First-principles data

With PBE0-D3(BJ)//ωB97X-D3(BJ), we obtain for the gas-phase dissociation Zr(NCO)(OMe)3 → Zr(OMe)3 + NCO (remark: not checked against measurements) a 0 K bond dissociation energy of 5.18 eV.
With CCSD(T)//ωB97X-D3(BJ), we obtain for the gas-phase dissociation Mg(iPr)Cl → MgCl + iPr (remark: not checked against measurements) a 0 K bond dissociation energy of 2.24 eV.
Calculations on the reaction SnH2(OH)(g) → SnH(OH)(g) + H(g) with CCSD(T)//ωB97X-D3(BJ) (remark: not checked against measurements) yield a 0 K bond dissociation energy of 1.47 eV.
With PBE0-D3(BJ)//ωB97X-D3(BJ), we obtain for the gas-phase dissociation GeCl3(OPh) → GeCl2(OPh) + Cl (remark: not checked against measurements) a 0 K bond dissociation energy of 3.78 eV.
Calculations on the gas-phase dissociation i-C4H10 → iPr + CH3 (parent molecule: isobutane) with PBE0-D3(BJ)//ωB97X-D3(BJ) (remark: not checked against measurements) yield a 0 K bond dissociation energy of 3.55 eV.
Calculations on the gas-phase dissociation AlH2Me → AlHMe + H with B2GP-PLYP-D3(BJ)//ωB97X-D3(BJ) (remark: not checked against measurements) yield a 0 K bond dissociation energy of 3.53 eV.
With B2GP-PLYP-D3(BJ)//ωB97X-D3(BJ), we obtain for the gas-phase dissociation C2H3Cl → C2H3 + Cl (parent molecule: chloroethylene) (remark: not checked against measurements) a 0 K bond dissociation energy of 3.97 eV.
Calculations on the reaction LaCl2(SH)(g) → LaCl(SH)(g) + Cl(g) with ωB97M-V//ωB97X-D3(BJ) (remark: not checked against measurements) yield a 0 K bond dissociation energy of 5.44 eV.
With r2SCAN-D4//ωB97X-D3(BJ), we obtain for the reaction CClBrI2(g) → CClI2(g) + Br(g) (remark: not checked against measurements) a 0 K bond dissociation energy of 2.02 eV.
With ωB97M-V//ωB97X-D3(BJ), we obtain for the reaction OsOF2(g) → OsOF(g) + F(g) (remark: not checked against measurements) a 0 K bond dissociation energy of 4.71 eV.
Calculations on the gas-phase dissociation TiEtCl3 → TiEtCl2 + Cl with B2GP-PLYP-D3(BJ)//ωB97X-D3(BJ) (remark: not checked against measurements) yield a 0 K bond dissociation energy of 4.39 eV.
Calculations on the gas-phase dissociation VO(OMe) → V(OMe) + O with r2SCAN-D4//ωB97X-D3(BJ) (remark: not checked against measurements) yield a 0 K bond dissociation energy of 6.43 eV.
With PBE0-D3(BJ)//ωB97X-D3(BJ), we obtain for the gas-phase dissociation FeCl → Fe + Cl (remark: not checked against measurements; a ground state's spin is unsure) a 0 K bond dissociation energy of 3.69 eV.
Calculations on the gas-phase dissociation Hf(NHMe)(OMe)3 → Hf(NHMe)(OMe)2 + OCH3 with r2SCAN-D4//ωB97X-D3(BJ) (remark: not checked against measurements) yield a 0 K bond dissociation energy of 4.85 eV.
With ωB97M-V//ωB97X-D3(BJ), we obtain for the gas-phase dissociation Cu(NH2)2 → Cu(NH2) + NH2 (remark: not checked against measurements; the double hybrid and the other functionals disagree) a 0 K bond dissociation energy of 2.65 eV.
With r2SCAN-D4//ωB97X-D3(BJ), we obtain for the gas-phase dissociation Ta(NtBu)Cl3 → TaCl3 + NtBu (remark: not checked against measurements; a ground state's spin is unsure) a 0 K bond dissociation energy of 6.14 eV.
Calculations on the reaction HfCl2Br(g) → HfCl2(g) + Br(g) with B2GP-PLYP-D3(BJ)//ωB97X-D3(BJ) (remark: not checked against measurements; spin-contaminated) yield a 0 K bond dissociation energy of 4.56 eV.
With CCSD(T)//ωB97X-D3(BJ), we obtain for the gas-phase dissociation SiH2(NEtMe) → SiH(NEtMe) + H (remark: not checked against measurements) a 0 K bond dissociation energy of 2.10 eV.
Calculations on the gas-phase dissociation MoO2(OMe)2 → MoO(OMe)2 + O with CCSD(T)//ωB97X-D3(BJ) (remark: not checked against measurements; some of this molecule's thresholds have a large triples correction; a ground state's spin is unsure) yield a 0 K bond dissociation energy of 6.60 eV.
Calculations on the gas-phase dissociation CHFI2 → CFI2 + H with PBE0-D3(BJ)//ωB97X-D3(BJ) (remark: not checked against measurements) yield a 0 K bond dissociation energy of 3.83 eV.
With r2SCAN-D4//ωB97X-D3(BJ), we obtain for the gas-phase dissociation AsH2(NEt2) → AsH(NEt2) + H (remark: not checked against measurements) a 0 K bond dissociation energy of 2.69 eV.
Calculations on the reaction ZnH2(g) → ZnH(g) + H(g) with PBE0-D3(BJ)//ωB97X-D3(BJ) (remark: not checked against measurements) yield a 0 K bond dissociation energy of 3.20 eV.
With B2GP-PLYP-D3(BJ)//ωB97X-D3(BJ), we obtain for the gas-phase dissociation HfCpCl3 → HfCpCl2 + Cl (remark: not checked against measurements) a 0 K bond dissociation energy of 5.10 eV.
With B2GP-PLYP-D3(BJ)//ωB97X-D3(BJ), we obtain for the reaction PO2(g) → PO(g) + O(g) (remark: not checked against measurements) a 0 K bond dissociation energy of 5.11 eV.
With ωB97M-V//ωB97X-D3(BJ), we obtain for the gas-phase dissociation SeMeCl → SeMe + Cl (remark: not checked against measurements) a 0 K bond dissociation energy of 2.61 eV.
With B2GP-PLYP-D3(BJ)//ωB97X-D3(BJ), we obtain for the gas-phase dissociation ZnMe2(thf) → ZnMe2 + THF (thf: tetrahydrofuran) (remark: not checked against measurements) a 0 K bond dissociation energy of 0.29 eV.
Calculations on the gas-phase dissociation TaCl4(NEtMe) → TaCl4 + NEtMe with r2SCAN-D4//ωB97X-D3(BJ) (remark: not checked against measurements) yield a 0 K bond dissociation energy of 3.15 eV.
Calculations on the removal of CO from gaseous Rh(SiH3)(CO)4 to leave Rh(SiH3)(CO)3 with PBE0-D3(BJ)//ωB97X-D3(BJ) (remark: not checked against measurements) yield a 0 K bond dissociation energy of 0.85 eV.
With CCSD(T)//ωB97X-D3(BJ), we obtain for the gas-phase dissociation V(OMe) → V + OCH3 (remark: not checked against measurements; a ground state's spin is unsure) a 0 K bond dissociation energy of 3.88 eV.
Calculations on the reaction WClBr(g) → WCl(g) + Br(g) with B2GP-PLYP-D3(BJ)//ωB97X-D3(BJ) (remark: not checked against measurements; a ground state's spin is unsure) yield a 0 K bond dissociation energy of 4.01 eV.
Calculations on the gas-phase dissociation InH2(SiMe3) → InH(SiMe3) + H with ωB97M-V//ωB97X-D3(BJ) (remark: not checked against measurements) yield a 0 K bond dissociation energy of 2.99 eV.
With r2SCAN-D4//ωB97X-D3(BJ), we obtain for the gas-phase dissociation SiH(NMe2)3 → SiH(NMe2)2 + NMe2 (remark: not checked against measurements) a 0 K bond dissociation energy of 3.74 eV.